First-principles data

| crystal | symmetry | system | functional | remark | magnetic moment [μB/atom] | measured |
|---|---|---|---|---|---|---|
| Co₄Fe₅Pd | No. 83 | -2.4% strain along [110], no Poisson relaxation | GGA-PBEsol | - | 2.09 | - |
| Sr2HfMnO6 | P4/mmm | +3% uniaxial strain along [100] | GGA-PBE | not the ground state | 0.30 | - |
| As₂Cl₂PbV | No. 10 | under 0.5 GPa pressure | HSE | - | 0.23 | - |
| Al₂Au₃Co₃ | No. 69 | - | r²SCAN | - | 0.51 | - |
| Te₂V | - | free-standing 2D crystal | DFT-LDA | doubtful | 0.00 | - |
| Bi₂I₂SbV | No. 187 | - | LAK | - | 0.52 | - |
| Ni | - | - | DFT-LDA | - | 0.61 | saturation moment per atom 0.6 μB (bulk value) |
| MgCo3O4 | P2/m | -1.2% uniaxial strain along [010] | GGA-PBEsol | - | 0.00 | - |
| MnFeCo6 | P4/mmm | - | GGA-PBE | doubtful | 0.92 | - |
| AsBr₂Cr₂I | No. 25 | - | r2SCAN+rVV10 | - | 1.00 | - |
| CaFe₄O₇Y | No. 5 | - | PBE+U | - | 0.00 | - |
| CdNi3Mn4O12 | Im-3 | - | PBE+U | - | 0.30 | - |
| FeIrNiPt | No. 10 | fixed FeCoPtNi cell | DFT-LDA | - | 0.73 | - |
| Ag₂GeNiO₄ | No. 7 | - | PBE+U | - | 0.25 | - |
| Co₃Sn₂ | No. 166 | +4.5% equibiaxial strain in (0001), other strain components zero | r²SCAN | - | 0.89 | - |
| MgCuO2 | P-6m2 | - | WC | doubtful | 0.00 | - |